Simulation summary

- bare amorphous InGaZnO<sub>4</sub> substrate, surface Ga atom (bonded to 4 O, and to O of the adsorbate; 2.2 Å below the adsorbate-free surface's top heavy atom) beside intact adsorbed RuO4, coverage 0.86 × 10¹⁴ cm⁻²: r2SCAN ΔSCF on r2SCAN+rVV10 geometries (remark: its lab check passed, but had no case like this; one small patch, and a learned potential made the glass) core-level Ga 2p3/2 binding-energy shift (relative to the substrate's own line) 0.57 eV, initial-state part of the Ga 2p3/2 shift (relative to the substrate's own line) 0.37 eV, final-state (screening) part of the Ga 2p3/2 shift (relative to the substrate's own line) 0.20 eV